First-principles data

Crystal & Space group & Functional & Remark & Formation energy [eV/atom] \\
\hline
GeSnO$_3$ & Amm2, no. 38 & LAK & doubtful: it includes the strain energy of another functional's geometry & -1.47 \\
YInAl$_2$O$_6$ & R32, no. 155 & revPBE & doubtful: it includes the strain energy of another functional's geometry & -2.50 \\
Ca$_4$Fe$_2$NiC$_5$ & C2/m, no. 12 & DFT-PBE & - & -0.04 \\
Co$_2$CuNi & Cmmm, no. 65 & revTPSS & doubtful: it includes the strain energy of another functional's geometry & 0.10 \\